First-principles data

## gas-phase reaction BCl2(NSi2H6) → BCl2 + NSi2H6, NSi2H6: disilylamido
a collision-limit estimate on ωB97M(2)//PBE0-D3(BJ) results
remark: not checked against measurements
log10 of an upper bound on the high-pressure rate constant in s⁻¹ (200 °C): -43.2
log10 of an upper bound on the high-pressure rate constant in s⁻¹ (300 °C): -32.2
log10 of an upper bound on the high-pressure rate constant in s⁻¹ (400 °C): -24.4